{"formula": "Al(N(CH3)2)2(EtC5H4) on an Al/Ru-terminated RuAl(110) slab", "xc": "r²SCAN+rVV10//rev-vdW-DF2", "remark": "the same calculation in rev-vdW-DF2 missed its lab check; an adsorbate's ring lies on the surface, and has nearly left its metal; the slab's lower magnetic state isn't used", "ΔE_ads (negative for stable adsorption) [eV]": -4.58, "formation energy relative to Al(s), CH4(g), NH3(g) and H2(g) [eV]": 7.12}
{"formula": "wurtzite ZnO", "sg": "P63mc", "case": "Pb on Zn's site, neutral, 1e20 defects/cm³", "xc": "HSE06 (partly with r²SCAN force constants) + T-matrix and Boltzmann transport", "remark": "the same calculation in r2SCAN missed its lab check", "average phonon-defect scattering rate at 1.5 THz due to the mass difference only [ns⁻¹]": 10, "average phonon-defect scattering rate at 2 THz due to the mass difference only [ns⁻¹]": 87, "average phonon-defect scattering rate at 3 THz due to the mass difference only [ns⁻¹]": 34, "average phonon-defect scattering rate at 4 THz due to the mass difference only [ns⁻¹]": 30}
{"formula": "CdTe", "sg": "F-43m", "case": "in compression along [100], other stresses relaxed", "xc": "r2SCAN", "small-strain Young's modulus [GPa]": 23.8}
{"formula": "bare ZnS(110) (zinc-blende phase)", "case": "etch step SF4(g) → F (on 1 Zn) + SF3 (on 1 S and 1 Zn) (SF4 breaking its S-F bond), 1.22 nm² surface cell", "xc": "ωB97M-V//r²SCAN+rVV10", "remark": "not checked against measurements", "adsorption energy of the reactant in the initial state, negative when bound [eV]": -0.60, "reaction energy ΔEr from the isolated reactants to the product [eV]": 0.02}
{"formula": "N vacancy near the heterointerface of Al0.5Ga0.5N grown pseudomorphically on GaN(0001)", "case": "interface 2 (N-polar (000-1) GaN vs Al0.5Ga0.5N), 1.5 Å into Al0.5Ga0.5N, NN: 2 Al + 2 Ga", "xc": "HSE06", "remark": "one site in one model; one charge is only metastable; this method missed its lab check", "Fermi level position above the GaN VBM where the stable charge state changes between 0 and -1 [eV]": 3.43, "energy from the 0/-1 defect transition level up to the GaN CBM [eV]": -0.22, "Fermi level position above the Al0.5Ga0.5N VBM where the stable charge state changes between 0 and -1 [eV]": 3.81, "energy from the 0/-1 defect transition level up to the Al0.5Ga0.5N CBM [eV]": 0.34}
{"formula": "supported Zn_4 cluster on SiC(0001) (4H polytype, one terminal H on every top Si site)", "case": "lowest-energy 2D structure, lying flat", "xc": "r²SCAN+rVV10", "shortest Zn-Zn bond length in the cluster [angstrom]": 2.63, "shortest distance to a surface H atom [angstrom]": 2.71, "overall charge state of the cluster from Bader charge analysis [e]": 0.09, "Hirshfeld-partitioned net spin moment on the supported cluster [μB]": 0.0, "binding energy of the cluster to the surface, relative to the free cluster in the same frozen geometry (positive if bound) [eV]": 0.61}
{"formula": "a-InZnO (In:Zn = 5:1)", "case": "H atom (of a hydroxyl; nearest O at 0.987 and 1.87 Å; its O has In at 2.17 Å (which has 6 O), In at 2.25 Å (6 O), In at 2.25 Å (5 O)) at interstitial H (charge +1; as a hydroxyl; nearest metals In at 2.6 Å, In at 2.7 Å, In at 2.7 Å, In at 2.8 Å and In at 2.8 Å)", "xc": "LAK on r²SCAN geometries", "remark": "such values missed their lab check, which had only other elements; a learned potential made the glass", "quadrupolar coupling C_Q(²H) [MHz]": 0.227, "quadrupolar asymmetry parameter ηQ": 0.03}
{"formula": "the gas-phase protolysis InF3 + CH3SH → In(CH3S)F2 + HF", "xc": "PW6B95-D3(BJ)//ωB97X-D3(BJ)", "enthalpy change of the reaction at 298 K [kJ mol⁻¹]": -49.1}